Calculated properties

| Formula | System | Method | Remark | Axial ⁹¹Zr hyperfine coupling b (A∥ = a + 2b) [MHz] |
|---|---|---|---|---|
| monoclinic O$_2$Zr | C-on-O substitution neighboring a Cl-on-O substitution, charge 0, spin 1/2, on the O site with 4 Zr at a mean 2.21 Å and the O site with 3 Zr at a mean 2.09 Å, about C1 symmetry, nucleus: Zr with 6 O at 2.03 to 2.22 Å and 1 Cl at 2.44 Å, 4.71 Å from the atom with the most spin | DD-PBE0 on HSE06 geometries | this charge is never the stable one; the isotropic part lacks core polarization | -2.46 |